Within PBE+D3(BJ), rhombohedral MoS2 (under uniaxial strain of +3.6% in the [11-20] direction) is found to have a calculated bandgap of 0.7 eV.

Within PBE, Mn2NCl [P3m1] (+1.2% biaxial strain in the (0001) plane) is found to have a relative change in the (0001) interplanar spacing of -0.512 %.

Within PBE, LaCuAsCl [R3m] is found to have a hole effective mass (harmonic mean over directions) of 1.707 m_0.

In3AsSb2 [#139] (biaxially strained by -4.5% in the (001) plane, cell otherwise fixed) was studied in SevenNet-0 (machine-learned potential), where its total energy per atom referenced to zero strain equals 53.09 meV per atom and its mean biaxial stress (tension positive) equals -7.721 GPa.

Within LDA, B4N3As [Pmm2] is found to have a cell volume per atom of 11 A^3/atom.

Ag3Hg [#221] was studied in r²SCAN+rVV10, where its bulk modulus B_0 equals 103 GPa.

Ru [Im-3m] was studied in PBEsol, where its N(E) within ~0.2 eV of E_F equals 1.872 states/eV per atom and its avg. Fermi velocity v_F equals 3.812 10⁵ m/s.

ZrSi2 [#63] ((001)-plane biaxial strain: -0.5%) was studied in PBEsol, where its largest Si–ligand distance in the first coordination shell equals 2.937 Å and its relative change in the (001) interplanar spacing equals 0.288 %.

Pt2Ni2SiGe3 [#6] was studied in r²SCAN, where its N(E) within ~0.2 eV of E_F equals 0.352 states/eV per atom.

CoMn [Pm-3m] was studied in MEAM (force field), where its cell volume per atom equals 11 A^3/atom.

Within PBE, an isolated sheet of PtSe2 (cell parameters taken from HfSe2) is found to have a CBM depth below vacuum of 4.4 eV.

Li2NiMn3O8 [#166] (biaxially strained by +1% in the (0001) plane, cell otherwise fixed) was studied in HSE06 (remark: not the ground state), where its calculated bandgap equals 2.2 eV.